Simulation summary

| Formula | Symmetry | System | Method | Remark | Result |
|---|---|---|---|---|---|
| chalcopyrite silver indium diselenide | I-42d, No. 122 | n-type conduction | HSE06 + SOC | - | Seebeck coefficient at 900 K and a carrier concentration of 1e+18 cm⁻³ -352 μV K⁻¹; Seebeck coefficient at 900 K and a carrier concentration of 1e+19 cm⁻³ -174 μV K⁻¹; Seebeck coefficient at 900 K and a carrier concentration of 1e+20 cm⁻³ -62 μV K⁻¹ |
| Cu2InAlSe4 | I-4 | electrons | HSE06 + SOC | - | Seebeck coefficient at 900 K and a carrier concentration of 1e+18 cm⁻³ -392 μV K⁻¹; Seebeck coefficient at 900 K and a carrier concentration of 1e+19 cm⁻³ -205 μV K⁻¹; Seebeck coefficient at 900 K and a carrier concentration of 1e+20 cm⁻³ -75 μV K⁻¹ |
| Ag2SnSiTe4 | Fmm2 | holes | HSE06 + SOC | - | Seebeck coefficient at 900 K and a carrier concentration of 1e+18 cm⁻³ 288 μV K⁻¹; Seebeck coefficient at 900 K and a carrier concentration of 1e+19 cm⁻³ 461 μV K⁻¹; Seebeck coefficient at 900 K and a carrier concentration of 1e+20 cm⁻³ 277 μV K⁻¹; Seebeck coefficient at 900 K and a carrier concentration of 1e+21 cm⁻³ 112 μV K⁻¹ |
| SrCa3S4 | Cmmm | holes | r2SCAN + SOC | - | Seebeck coefficient at 900 K and a carrier concentration of 1e+18 cm⁻³ 716 μV K⁻¹; Seebeck coefficient at 900 K and a carrier concentration of 1e+19 cm⁻³ 518 μV K⁻¹; Seebeck coefficient at 900 K and a carrier concentration of 1e+20 cm⁻³ 323 μV K⁻¹; Seebeck coefficient at 900 K and a carrier concentration of 1e+21 cm⁻³ 150 μV K⁻¹ |
| Li2TaNbO6 | R3, No. 146 | p-type transport | HSE06 + SOC | - | Seebeck coefficient at 900 K and a carrier concentration of 1e+18 cm⁻³ 887 μV K⁻¹; Seebeck coefficient at 900 K and a carrier concentration of 1e+19 cm⁻³ 689 μV K⁻¹; Seebeck coefficient at 900 K and a carrier concentration of 1e+20 cm⁻³ 491 μV K⁻¹; Seebeck coefficient at 900 K and a carrier concentration of 1e+21 cm⁻³ 296 μV K⁻¹ |
| SrTiO3 (strontium titanium oxide) | P2_1/m, No. 11 | n-type conduction | r2SCAN + SOC | The electrons are so heavy that they may hop rather than move in bands, which the calculation assumes | Seebeck coefficient at 900 K and a carrier concentration of 1e+18 cm⁻³ -867 μV K⁻¹; Seebeck coefficient at 900 K and a carrier concentration of 1e+19 cm⁻³ -668 μV K⁻¹; Seebeck coefficient at 900 K and a carrier concentration of 1e+20 cm⁻³ -470 μV K⁻¹; Seebeck coefficient at 900 K and a carrier concentration of 1e+21 cm⁻³ -274 μV K⁻¹ |
| cubic ZnIn2S4 | Fd-3m | holes | HSE06 + SOC | - | Seebeck coefficient at 900 K and a carrier concentration of 1e+18 cm⁻³ 836 μV K⁻¹; Seebeck coefficient at 900 K and a carrier concentration of 1e+19 cm⁻³ 637 μV K⁻¹; Seebeck coefficient at 900 K and a carrier concentration of 1e+20 cm⁻³ 439 μV K⁻¹; Seebeck coefficient at 900 K and a carrier concentration of 1e+21 cm⁻³ 241 μV K⁻¹ |
| Sr2YAlS5 | Cmc2_1, No. 36 | n-type conduction | HSE06 + SOC | - | Seebeck coefficient at 900 K and a carrier concentration of 1e+18 cm⁻³ -573 μV K⁻¹; Seebeck coefficient at 900 K and a carrier concentration of 1e+19 cm⁻³ -376 μV K⁻¹; Seebeck coefficient at 900 K and a carrier concentration of 1e+20 cm⁻³ -189 μV K⁻¹; Seebeck coefficient at 900 K and a carrier concentration of 1e+21 cm⁻³ -52 μV K⁻¹ |
| Li2W2O7 | P-1 | holes | r2SCAN + SOC | The holes are so heavy that they may hop rather than move in bands, which the calculation assumes | Seebeck coefficient at 900 K and a carrier concentration of 1e+18 cm⁻³ 843 μV K⁻¹; Seebeck coefficient at 900 K and a carrier concentration of 1e+19 cm⁻³ 644 μV K⁻¹; Seebeck coefficient at 900 K and a carrier concentration of 1e+20 cm⁻³ 446 μV K⁻¹; Seebeck coefficient at 900 K and a carrier concentration of 1e+21 cm⁻³ 248 μV K⁻¹ |
| CsHS2O6F2 | C2/c | holes | r2SCAN + SOC | The holes are so heavy that they may hop rather than move in bands, which the calculation assumes | Seebeck coefficient at 900 K and a carrier concentration of 1e+18 cm⁻³ 792 μV K⁻¹; Seebeck coefficient at 900 K and a carrier concentration of 1e+19 cm⁻³ 593 μV K⁻¹; Seebeck coefficient at 900 K and a carrier concentration of 1e+20 cm⁻³ 394 μV K⁻¹; Seebeck coefficient at 900 K and a carrier concentration of 1e+21 cm⁻³ 190 μV K⁻¹ |
| Lu2Ta2O7 | Fd-3m, No. 227 | p-type transport | HSE06 + SOC | - | Seebeck coefficient at 900 K and a carrier concentration of 1e+18 cm⁻³ 36 μV K⁻¹; Seebeck coefficient at 900 K and a carrier concentration of 1e+19 cm⁻³ 38 μV K⁻¹; Seebeck coefficient at 900 K and a carrier concentration of 1e+20 cm⁻³ 52 μV K⁻¹; Seebeck coefficient at 900 K and a carrier concentration of 1e+21 cm⁻³ 44 μV K⁻¹ |
| Ta2NbO7F | Cmmm, No. 65 | p-type transport | r2SCAN + SOC | - | Seebeck coefficient at 900 K and a carrier concentration of 1e+18 cm⁻³ 803 μV K⁻¹; Seebeck coefficient at 900 K and a carrier concentration of 1e+19 cm⁻³ 604 μV K⁻¹; Seebeck coefficient at 900 K and a carrier concentration of 1e+20 cm⁻³ 406 μV K⁻¹; Seebeck coefficient at 900 K and a carrier concentration of 1e+21 cm⁻³ 212 μV K⁻¹ |
| InOCl (indium oxychloride) | Pmmn, No. 59 | n-type conduction | r2SCAN + SOC | - | Seebeck coefficient at 900 K and a carrier concentration of 1e+18 cm⁻³ -505 μV K⁻¹; Seebeck coefficient at 900 K and a carrier concentration of 1e+19 cm⁻³ -309 μV K⁻¹; Seebeck coefficient at 900 K and a carrier concentration of 1e+20 cm⁻³ -134 μV K⁻¹ |
| Bi3InO6 | R-3, No. 148 | n-type conduction | r2SCAN + SOC | - | Seebeck coefficient at 900 K and a carrier concentration of 1e+18 cm⁻³ -756 μV K⁻¹; Seebeck coefficient at 900 K and a carrier concentration of 1e+19 cm⁻³ -558 μV K⁻¹; Seebeck coefficient at 900 K and a carrier concentration of 1e+20 cm⁻³ -361 μV K⁻¹; Seebeck coefficient at 900 K and a carrier concentration of 1e+21 cm⁻³ -174 μV K⁻¹ |
| C14H26CdN2O12 | P-1 | holes | r2SCAN + SOC | The holes are so heavy that they may hop rather than move in bands, which the calculation assumes | Seebeck coefficient at 900 K and a carrier concentration of 1e+18 cm⁻³ 840 μV K⁻¹; Seebeck coefficient at 900 K and a carrier concentration of 1e+19 cm⁻³ 642 μV K⁻¹; Seebeck coefficient at 900 K and a carrier concentration of 1e+20 cm⁻³ 443 μV K⁻¹; Seebeck coefficient at 900 K and a carrier concentration of 1e+21 cm⁻³ 242 μV K⁻¹ |
| SmIrSi3 | I4mm, No. 107 | p-type transport | r2SCAN + SOC | The undoped crystal's own electrons and holes change the coefficient by 10 μV/K or more up to 10²¹ per cm³ at 300 K, up to 10²¹ at 600 K and up to 10²¹ at 900 K, and the second set's often at heavier doping and lower temperature too. Those values hang on the overlap, and on giving electrons and holes the same relaxation time. In the DFT code and without spin-orbit coupling, HSE06 gives these bands no gap | Seebeck coefficient at 900 K and a carrier concentration of 1e+18 cm⁻³ 5 μV K⁻¹; Seebeck coefficient at 900 K and a carrier concentration of 1e+19 cm⁻³ 5 μV K⁻¹; Seebeck coefficient at 900 K and a carrier concentration of 1e+20 cm⁻³ 6 μV K⁻¹; Seebeck coefficient at 900 K and a carrier concentration of 1e+21 cm⁻³ 7 μV K⁻¹ |
| Cu2ZnSnSe4 (CZTSe) | I-42m, No. 121 | p-type transport | r2SCAN + SOC | The undoped crystal's own electrons and holes change the coefficient by 10 μV/K or more up to 10¹⁹ per cm³ at 300 K, up to 10²⁰ at 600 K and up to 10²⁰ at 900 K, and the second set's often at heavier doping and lower temperature too. Those values, of which some even have their sign reversed, hang on the gap, and on giving electrons and holes the same relaxation time. r2SCAN usually makes a gap too narrow. HSE06 gives these bands a gap of 0.57 eV | Seebeck coefficient at 900 K and a carrier concentration of 1e+18 cm⁻³ -55 μV K⁻¹; Seebeck coefficient at 900 K and a carrier concentration of 1e+19 cm⁻³ -32 μV K⁻¹; Seebeck coefficient at 900 K and a carrier concentration of 1e+20 cm⁻³ 164 μV K⁻¹; Seebeck coefficient at 900 K and a carrier concentration of 1e+21 cm⁻³ 151 μV K⁻¹ |
| C9H7NaO7 | P-1, No. 2 | p-type transport | HSE06 + SOC | - | Seebeck coefficient at 900 K and a carrier concentration of 1e+18 cm⁻³ 728 μV K⁻¹; Seebeck coefficient at 900 K and a carrier concentration of 1e+19 cm⁻³ 530 μV K⁻¹; Seebeck coefficient at 900 K and a carrier concentration of 1e+20 cm⁻³ 331 μV K⁻¹; Seebeck coefficient at 900 K and a carrier concentration of 1e+21 cm⁻³ 128 μV K⁻¹ |
| Ag2Ga2Se3S | C2 | holes | HSE06 + SOC | - | Seebeck coefficient at 900 K and a carrier concentration of 1e+18 cm⁻³ 700 μV K⁻¹; Seebeck coefficient at 900 K and a carrier concentration of 1e+19 cm⁻³ 502 μV K⁻¹; Seebeck coefficient at 900 K and a carrier concentration of 1e+20 cm⁻³ 312 μV K⁻¹; Seebeck coefficient at 900 K and a carrier concentration of 1e+21 cm⁻³ 151 μV K⁻¹ |
| NaZn4As3 | R-3m, No. 166 | p-type transport | r2SCAN + SOC | The undoped crystal's own electrons and holes change the coefficient by 10 μV/K or more up to 10¹⁹ per cm³ at 600 K and up to 10²⁰ at 900 K, and the second set's often at heavier doping and lower temperature too. Those values, of which some even have their sign reversed, hang on the gap, and on giving electrons and holes the same relaxation time. r2SCAN usually makes a gap too narrow. HSE06 gives these bands a gap of 0.66 eV | Seebeck coefficient at 900 K and a carrier concentration of 1e+18 cm⁻³ -170 μV K⁻¹; Seebeck coefficient at 900 K and a carrier concentration of 1e+19 cm⁻³ -81 μV K⁻¹; Seebeck coefficient at 900 K and a carrier concentration of 1e+20 cm⁻³ 188 μV K⁻¹; Seebeck coefficient at 900 K and a carrier concentration of 1e+21 cm⁻³ 87 μV K⁻¹ |
| Ga7BN8 | Cm, No. 8 | p-type transport | HSE06 + SOC | - | Seebeck coefficient at 900 K and a carrier concentration of 1e+18 cm⁻³ 771 μV K⁻¹; Seebeck coefficient at 900 K and a carrier concentration of 1e+19 cm⁻³ 573 μV K⁻¹; Seebeck coefficient at 900 K and a carrier concentration of 1e+20 cm⁻³ 376 μV K⁻¹; Seebeck coefficient at 900 K and a carrier concentration of 1e+21 cm⁻³ 189 μV K⁻¹ |
| Cu3POSe3 | Cm, No. 8 | n-type conduction | r2SCAN + SOC | The undoped crystal's own electrons and holes change the coefficient by 10 μV/K or more up to 10¹⁸ per cm³ at 600 K and up to 10¹⁹ at 900 K, and the second set's often at heavier doping and lower temperature too. Those values hang on the gap, and on giving electrons and holes the same relaxation time. r2SCAN usually makes a gap too narrow. HSE06 gives these bands a gap of 1.28 eV | Seebeck coefficient at 900 K and a carrier concentration of 1e+18 cm⁻³ -223 μV K⁻¹; Seebeck coefficient at 900 K and a carrier concentration of 1e+19 cm⁻³ -343 μV K⁻¹; Seebeck coefficient at 900 K and a carrier concentration of 1e+20 cm⁻³ -214 μV K⁻¹; Seebeck coefficient at 900 K and a carrier concentration of 1e+21 cm⁻³ -99 μV K⁻¹ |
| Ag2CuTaTe4 | P-42m, No. 111 | n-type conduction | r2SCAN + SOC | The undoped crystal's own electrons and holes change the coefficient by 10 μV/K or more up to 10¹⁸ per cm³ at 900 K, and the second set's often at heavier doping and lower temperature too. Those values hang on the gap, and on giving electrons and holes the same relaxation time. r2SCAN usually makes a gap too narrow. HSE06 gives these bands a gap of 1.63 eV | Seebeck coefficient at 900 K and a carrier concentration of 1e+18 cm⁻³ -698 μV K⁻¹; Seebeck coefficient at 900 K and a carrier concentration of 1e+19 cm⁻³ -534 μV K⁻¹; Seebeck coefficient at 900 K and a carrier concentration of 1e+20 cm⁻³ -337 μV K⁻¹; Seebeck coefficient at 900 K and a carrier concentration of 1e+21 cm⁻³ -149 μV K⁻¹ |
| Cu2HgSnSeS3 | Cm, No. 8 | p-type transport | r2SCAN + SOC | The undoped crystal's own electrons and holes change the coefficient by 10 μV/K or more up to 10¹⁹ per cm³ at 300 K, up to 10²⁰ at 600 K and up to 10²⁰ at 900 K, and the second set's often at heavier doping and lower temperature too. Those values, of which some even have their sign reversed, hang on the gap, and on giving electrons and holes the same relaxation time. r2SCAN usually makes a gap too narrow. HSE06 gives these bands a gap of 0.62 eV | Seebeck coefficient at 900 K and a carrier concentration of 1e+18 cm⁻³ -46 μV K⁻¹; Seebeck coefficient at 900 K and a carrier concentration of 1e+19 cm⁻³ -23 μV K⁻¹; Seebeck coefficient at 900 K and a carrier concentration of 1e+20 cm⁻³ 174 μV K⁻¹; Seebeck coefficient at 900 K and a carrier concentration of 1e+21 cm⁻³ 163 μV K⁻¹ |